Simulation summary

With r2SCAN ΔSCF on r2SCAN+rVV10 geometries, we obtain for a C atom (bonded to H, 2 C and Hf; one of 5 alike) of intact adsorbed HfCp(NMe2)3 on bare amorphous InGaZnO4 substrate (θ = 0.86 nm⁻²) (remark: its lab check passed, but had no case like this; one small patch, and a learned potential made the glass) a binding energy Eb of the carbon 1s level with respect to the vacuum level of the surface without adsorbates (calibrated to one measured line) of 290.79 eV. With r2SCAN+rVV10, we obtain for AlMe2Cl adsorbed on dried amorphous SiO2, with strained, exposed Si and 1.4 free OH per nm² (coverage 0.69 per nm², intact) (remark: one small patch, and a learned potential made the glass; the surface is metastable, as it has a lower form; at best metastable, as a reacted form is lower in r2SCAN+rVV10) a Q_Bader(adsorbate), net of 0.10 e and a ΔE_vac on adsorption of -0.28 eV.